r2SCAN+rVV10 gives silver(100) on top of strontium hydride bromide (001) a shortest interfacial contact distance of 3.16 angstrom and an interface dipole of 0.452 eV.
r2SCAN+rVV10 gives sodium(110) on top of Hf2Ge(211), coincidence cell 4 a W_sep of 1.13 J/m2, a shortest interfacial contact distance of 2.88 angstrom and a contact potential difference (CPD) of -1.35 eV.
r2SCAN+rVV10 predicts that Fm-3m TiN(100) on Fm-3m YN(100) (remark: this method failed a lab check: work of separation) has a W_sep of 1.03 J/m2.
r2SCAN+rVV10 gives titanium nitride (100) on top of zinc diselenide (100) a shortest interfacial contact distance of 2.50 angstrom and an interface dipole of -1.40 eV.
r2SCAN+rVV10 gives Im-3m Li(110) on Pm-3m CoAl(110) a W_sep of 2.13 J/m2, a shortest interfacial contact distance of 2.41 angstrom and a contact potential difference (CPD) of -1.67 eV.
r2SCAN+rVV10 predicts that aluminum fluoride (01-12) on top of NiSi3P4(102) has a W_sep of 0.563 J/m2, a shortest interfacial contact distance of 1.75 angstrom and an interface dipole of 1.12 eV.
r2SCAN+rVV10 predicts that PtAl(100) on top of LaCuO3(01-12) has a W_sep of 3.99 J/m2, a shortest interfacial contact distance of 1.75 angstrom and a contact potential difference (CPD) of -1.82 eV.
r2SCAN+rVV10 with HSE06 band edges gives manganese telluride (10-10) on a zinc telluride (100) substrate, coincidence cell 3 a valence band lineup (MnTe measured from ZnTe) of 0.681 eV and a conduction band lineup (MnTe measured from ZnTe) of -0.288 eV.